compound & symmetry & system & theory & remark & result \\
\hline
aqueous conversion of [Bi(C6H5N3)(OH)(H2O)6]²⁺ (distorted dodecahedral, singlet, ligand bound by 1 ring N, protonated at ring N) to [Bi(C6H5N3)(OH)(H2O)4]²⁺ (pentagonal pyramidal, singlet, ligand bound by 1 ring N, protonated at ring N) & - & balanced by liquid water; ligand, in any protonation state: benzotriazole & r2SCAN-D4/SMD//B3LYP-D4 with no outer waters & not checked against measurements & Gibbs energy change under standard-state conditions at 25 °C -17.2 kJ mol⁻¹ \\
zinc-blende GeSi & F-43m & Ta on Ge's site, ordered model, charge -1, 2 unpaired electrons, no free-carrier scattering, 1e20 defects/cm³ & HSE06 (partly with r2SCAN force constants) + T-matrix and Boltzmann transport & the same calculation in r2SCAN missed its lab check on dopants that give free carriers; leaves out scattering by the defect's spin or reorientation; from a small supercell, whose images affect the defect strongly; the real, disordered material conducts heat much less well & ⟨τ$_{ph}$-def⁻¹⟩ at 0.5 THz 0.056 ns⁻¹; ⟨τ$_{ph}$-def⁻¹⟩ at 1 THz 1.1 ns⁻¹; ⟨τ$_{ph}$-def⁻¹⟩ at 1.5 THz 10 ns⁻¹; ⟨τ$_{ph}$-def⁻¹⟩ at 2 THz 210 ns⁻¹; ⟨τ$_{ph}$-def⁻¹⟩ at 3 THz 140 ns⁻¹; ⟨τ$_{ph}$-def⁻¹⟩ at 4 THz 81 ns⁻¹ \\
epitaxial Ag strained to the in-plane lattice of Rh(111) & - & - & r2SCAN+rVV10 & this method missed its lab check on wetting; the slab's magnetism may be an artefact & film growth energy per atom for ML 1 with unstrained bulk metal as the reference (negative sign = wetting) -0.20 eV; ΔE$_f$ (ML 2) per atom vs. unstrained bulk metal 0.09 eV; ΔE$_f$ (ML 3) per atom vs. unstrained bulk metal 0.14 eV; excess surface energy of the monolayer-covered substrate over the bare substrate, bulk-metal reference -0.51 J/m2; −E$_{ads}$ per atom for the first monolayer, relative to free atoms (positive = bound) 3.37 eV; subsurface burial energy of the first monolayer, per atom (negative if burial is favored) 0.71 eV \\
amorphous oxide of In and Zn in the atomic ratio 1:3 & - & O atom (bonded to 2 In and 2 Zn; 3.56 Å from the defect) at interstitial H (charge +1; as a hydroxyl; nearest metals Zn at 2.1 Å, Zn at 2.4 Å, In at 2.6 Å, In at 2.7 Å and Zn at 2.7 Å) & r²SCAN & not checked against measurements; a learned potential made the glass; includes a lasting rearrangement of the glass; without the cell's charged background, about 0.2 eV higher per unit of positive charge; with the core hole its sign may differ & ΔE$_B$(O 1s, initial state) with respect to the pristine-film O average -0.02 eV; initial-state O 1s core-level shift (CLS) from the same atom's binding energy in the pristine structure -0.18 eV \\
gas-phase dissociation AlH3(thf) → AlH3 + THF & - & thf: tetrahydrofuran & PBE0-D3(BJ)//ωB97X-D3(BJ) & not checked against measurements & bond dissociation energy D_0 1.04 eV \\
interfacial N in the Ir(111)/Ti-TiN(111) coincidence interface (Ti-terminated TiN) & - & one solute atom per 1.02 nm², matched at 16:13 surface cells, rotated by 13.9°, TiN strained by 0.8% and 0.8% & RPBE & the same calculation in r2SCAN missed its lab check; an idealized interface, with no sites tried inside the TiN; the conductor would break within itself first & Rice-Wang change in cleavage work per impurity atom (negative when embrittling), impurity left on the TiN side of the cleaved interface -2.88 eV \\
β-Si$_3$N$_4$(0001) (6.0 NH$_2$/nm², 6.0 NH/nm²) & - & N atom (in C4H15HfN4; bonded to 2 H and N; accepting an H bond from N) of the adsorbed product of the step N-Hf(NMe2)3* + N2H4 → N-Hf(NMe2)2(NHNH2)* + HNMe2 (earlier: Hf(NMe2)4 binds at N-H and loses NMe2 as HNMe2), coverage 0.67 per nm² & HSE06 ΔSCF on r2SCAN+rVV10 geometries & its lab check passed, but had no case like this; the product may have lower forms & N 1s core-electron binding energy (CEBE) from the adsorbate-free substrate's vacuum level on a scale anchored to one measured line 403.81 eV; N 1s core-level shift with respect to the substrate line 3.38 eV \\
bare Co(0001) & - & C atom (bonded to H and 2 C; one of 3 alike) of intact adsorbed benzene, coverage 1.19 per nm² & RPBE ΔSCF on r2SCAN+rVV10 geometries & its lab check passed, but had no case like this & C 1s XPS peak position on a Fermi-referenced binding-energy scale calibrated with one measured line 284.62 eV \\
Al & Fm-3m & substitutional W solute on the Al site at a coherent (111) twin boundary & r2SCAN (VASP) & - & relaxation volume far from the fault -2.8 Å³ \\
the reaction CHCHCHCHCH* → CHCHCHCH* + CH* on N/Ti-terminated TiN(100) & - & - & r2SCAN+rVV10//rev-vdW-DF2 & the same calculation in rev-vdW-DF2 missed its lab check & activation barrier relative to the adsorbed reactant 1.60 eV \\
hydroxylated α-cristobalite SiO$_2$(101) (single silanols, 4.9 OH/nm²) & - & band of the Si-O stretch of OH bonded to Si (mixed with the motion of the slab's own bonds; bend of OH bonded to Si; the higher in wavenumber of 2 such; one mode per cell) at the reacting site before the step O-MoCl4* + H2O → O-MoCl3(OH)* + HCl (earlier: MoCl5 binds at O-H and loses Cl as HCl), 1.6 nm² cell & rev-vdW-DF2 & not checked against measurements & I$_{IR}$ per cell (E ⊥ surface) 7.9 km/mol \\
diamond cubic Si & Fd-3m & O–N complex (O$_\text{i}$–N$_\text{Si}$), in its lowest form at each charge & r²SCAN & one charge would lose its carrier to a band & (+/0) defect level above the top of the valence band 0.00 eV; pressure dependence of the (+1/0) level above E$_V$, d(E$_T$ − E$_V$)/dP 48 meV/GPa; pressure derivative of the (+1/0) level depth below the conduction-band minimum -65 meV/GPa \\
reaction 1/2 [RhCl(PF3)2]2(g) + 3/2 [Al(CH3)2Cl]2(g) + 2 H2(g) → RhAl(s) + 2 Al(CH3)Cl2(g) + 2 PF3(g) + 4 CH4(g) & - & - & CCSD(T) with measured sublimation enthalpies and rev-vdW-DF2's formation energy of the solid & - & Δ$_r$H(298 K) -2.44 eV \\
a 4-layer stack of InSe in AbbA BccB AbbA BaaB stacking & - & sites lettered from the bottom, anions in capitals & HSE06 on r2SCAN+rVV10 geometries & not checked against measurements & calculated energy band gap 1.51 eV \\
rutile TiO2 & - & (110) film at +2% biaxial strain, space group Ima2, the ideal rutile cell's axes a ≤ b, single domain at 0 K and fixed strain & LDA & the same calculation in r2SCAN+rVV10 missed its lab check; functionals disagree on how polar it is; the cell is polar, so this may be a frozen ferroelectric's response; undoped rutile TiO2 comes out much too soft & mean zero-frequency dielectric permittivity ε(0) 880; out-of-plane ε(0) 114; static dielectric constant along a 143; static permittivity ε$_b$ 143; static relative permittivity along the c axis 2340 \\
amorphous Ga$_2$O$_3$ & - & O atom (neighbours Ga at 1.84 Å (which has 4 O), Ga at 1.90 Å (5 O), Ga at 1.91 Å (5 O)), defect-free, quenched sample 1 & r2SCAN ΔSCF & not checked against measurements; a learned potential made the glass & core-electron binding energy shift ΔCEBE of O 1s from the O mean in the defect-free film 0.20 eV \\